Calculated properties

At the DSH level, rhombohedral Be2Zn2STe3 [R3m] shows a calculated electronic band gap of 2.18 eV. At the rev-vdW-DF2 level, monoclinic Pb2ZnO2Cl2 [C2/m] shows an orientationally averaged effective hole mass (harmonic average) of 1.063 m_e. At the MS1 level, HfRhAgSn [F-43m] shows a volume per atom of 17.6 A^3/atom. According to rMS-RPBEl, trigonal NbW2S4Se2 [P-3m1] has an electronic DOS in a window of about ±0.2 eV centered on the Fermi energy of 0.425 states/eV per atom. According to DFT (PBEsol), tetragonal ZrSnSi2O8 [I-4] (biaxially strained by +1.5% in the (001) plane) has a volume per atom of 9.9 A^3/atom. According to r2SCAN meta-GGA, trigonal Zr3NbAl2C2 [P3m1] (with the lattice vectors of Zr3NbIn2C2) has an average nearest-neighbour interatomic distance of 2.485 Å and an average distance from the Al site to its 12 nearest neighbors of 3.212 Å. According to HSE06+BSE, orthorhombic BeMg3TeS3 [Amm2] has a spectral reflectance at 589 nm of 17.20 % and a n at 589 nm of 2.417. According to r2SCAN-L, monoclinic Cd2Sn3O8 [C2/m] has an E_form of -1.63 eV per atom.